DFT results

In3Ga6Se8 (Pm), no spin; DFT (r2SCAN); density 4.63 g cm⁻³; atomisation energy per atom 3.17 eV atom⁻¹; DOS(EF) 0.268 per eV per atom
Y₃MgCu₄ (R3̄m); DFT (r2SCAN); density 5.79 g cm⁻³; energy above the lowest-energy combination of other phases 52 meV per atom; atomisation energy per atom 3.89 eV atom⁻¹; DOS(EF) 0.61 per eV per atom
Mg₁₆Si₈C (Pm), NM calculation; DFT (r2SCAN); density 2.20 g cm⁻³; atomisation energy per atom 2.94 eV atom⁻¹; DOS(EF) 0.235 per eV per atom
HgZn₃S₄ (Pmn2₁); r2SCAN+rVV10; density 5.26 g cm⁻³; energy above the lowest-energy combination of other phases 18 meV per atom; atomisation energy per atom 3.04 eV atom⁻¹
AlGeTe₃ (P3̄1m); r2SCAN+rVV10; density 5.37 g cm⁻³; energy above the lowest-energy combination of other phases -2 meV per atom; atomisation energy per atom 3.36 eV atom⁻¹
Ca₃Mg₂Ni₁₃ (R3̄m); DFT (r2SCAN); density 6.27 g cm⁻³; energy above the lowest-energy combination of other phases 0 meV per atom; atomisation energy per atom 4.03 eV atom⁻¹; DOS(EF) 0.68 per eV per atom
Mg₂CoGa₃ (Cmcm); DFT (r2SCAN); density 5.60 g cm⁻³; energy above the lowest-energy combination of other phases 27 meV per atom; atomisation energy per atom 2.95 eV atom⁻¹; DOS(EF) 0.35 per eV per atom
Al₂CS (I4̄2d); r2SCAN+rVV10; density 2.69 g cm⁻³; energy above the lowest-energy combination of other phases -24 meV per atom; atomisation energy per atom 5.29 eV atom⁻¹
Hg₂CdTe₂S (P3m1); r2SCAN+rVV10; density 7.07 g cm⁻³; energy above the lowest-energy combination of other phases 67 meV per atom; atomisation energy per atom 2.12 eV atom⁻¹
V₅C₂ (P1̄); OFR2; density 5.90 g cm⁻³; DOS(EF) 0.60 per eV per atom
CaWO₄ (P2/c); DFT (r2SCAN); density 6.25 g cm⁻³; energy above the lowest-energy combination of other phases 29 meV per atom; atomisation energy per atom 6.40 eV atom⁻¹; vs measured: CaWO4 (scheelite, I41/a): density = 6.1 g/cm³ (specific gravity)
Sr₃Al₂O₆ (R3̄c); DFT (r2SCAN); density 4.06 g cm⁻³; energy above the lowest-energy combination of other phases 18 meV per atom; atomisation energy per atom 5.89 eV atom⁻¹
chalcopyrite BeGeP₂; r2SCAN+rVV10; density 3.43 g cm⁻³; energy above the lowest-energy combination of other phases -40 meV per atom; atomisation energy per atom 4.11 eV atom⁻¹
Hg₂₇S₂₆Br (F4̄3m); HSEsol; density 7.66 g cm⁻³; energy above the lowest-energy combination of other phases 9 meV per atom
Sm₂Ni₂In (Cmmm); DFT (r2SCAN); density 8.33 g cm⁻³; energy above the lowest-energy combination of other phases -29 meV per atom; DOS(EF) 0.56 per eV per atom
Zr₂SiN (P6₃/mmc); DFT (r2SCAN); density 6.03 g cm⁻³; energy above the lowest-energy combination of other phases 228 meV per atom; atomisation energy per atom 6.45 eV atom⁻¹; DOS(EF) 0.39 per eV per atom
CeRhCd (P6̄2m); DFT (r2SCAN); density 8.90 g cm⁻³; energy above the lowest-energy combination of other phases 61 meV per atom; atomisation energy per atom 4.07 eV atom⁻¹; DOS(EF) 1.13 per eV per atom
Pt9Ag17Si (R3m); DFT (r2SCAN); density 13.57 g cm⁻³; energy above the lowest-energy combination of other phases 67 meV per atom; atomisation energy per atom 3.94 eV atom⁻¹; DOS(EF) 0.32 per eV per atom
MnFe₃Ga₂ (C2/c); DFT (r2SCAN); density 7.97 g cm⁻³; energy above the lowest-energy combination of other phases 76 meV per atom; atomisation energy per atom 3.90 eV atom⁻¹; DOS(EF) 0.38 per eV per atom
HfV3O9 (P21/c); r2SCAN+U; density 4.42 g cm⁻³; energy above the lowest-energy combination of other phases 48 meV per atom
Ca₃Zn₂P₄ (C2/m); DFT (r2SCAN); density 3.41 g cm⁻³; energy above the lowest-energy combination of other phases 27 meV per atom; atomisation energy per atom 3.55 eV atom⁻¹
LaB₆ (Pm3̄m); r2SCAN+rVV10; density 4.74 g cm⁻³; energy above the lowest-energy combination of other phases -179 meV per atom; atomisation energy per atom 6.64 eV atom⁻¹; DOS(EF) 0.11 per eV per atom; vs measured: density = 4.76 g/cm³, cohesive energy = 6.249 eV per atom (atomisation enthalpy at 298 K, laser-induced fluorescence)
KCdAsO4 (Pnma); DFT (r2SCAN); density 4.77 g cm⁻³; energy above the lowest-energy combination of other phases 7 meV per atom; atomisation energy per atom 3.91 eV atom⁻¹
β-HfF₄; DFT (r2SCAN); density 7.02 g cm⁻³; energy above the lowest-energy combination of other phases 6 meV per atom; atomisation energy per atom 6.05 eV atom⁻¹; vs measured: density = 7.13 g/cm³ (monoclinic), cohesive energy = 5.97 eV per atom (heats of formation)